## Cd2MgSb2 (space group Ibca, #73), temperature: 300
Boltzmann equation in PET-MAD, on a structure that the potential relaxed and DFT didn't results
average phonon linewidth-to-frequency ratio at 300 K from the Boltzmann transport equation with a machine-learned interatomic potential: 9.79 %